Calculated properties

compound & symmetry & system & theory & remark & result \\
\hline
trigonal AgCuF$_6$ & P312 & +3.6% [11$\bar{2}$0]/[1$\bar{1}$00] shear strain & HISS & - & computed bandgap 3.27 eV \\
trigonal Be$_3$Hg$_2$ZnS$_6$ & P3m1 & - & HSE06 & - & computed bandgap 1.32 eV \\
HfAuLi2 & F-43m & on the lattice of HfAuZn2 & SevenNet-l3i5 (machine-learned potential) & without LO-TO splitting & ω$_{max}$(Γ) 310 cm⁻¹ \\
MoN & P63/mmc & - & rev-vdW-DF2 & - & density of states within about 0.2 eV of the Fermi energy 0.386 states/eV per atom \\
rhombohedral Ge$_2$C$_3$ & R3m & - & GFN1-xTB (tight binding) & - & frequency of the lowest Γ-point optical mode (negative values denote imaginary frequencies) -175.6 cm⁻¹ \\
monoclinic Zn$_2$GeSiN$_4$ & Pm & - & SG4 & - & V/N 10.9 A^3/atom \\
monoclinic Mg$_6$S$_5$Se & C2/m & - & PBEsol & - & mean Mg-site bond distance (CN = 6) 2.614 Å \\
NaLiNb2S4 & P-3m1 & - & HSE06 & - & density ρ 4.303 g cm⁻³; mean nearest-neighbour (NN) spacing 2.534 Å; a 3.367 Å; c 13.52 Å; mean Nb-site bond distance (CN = 6) 2.488 Å \\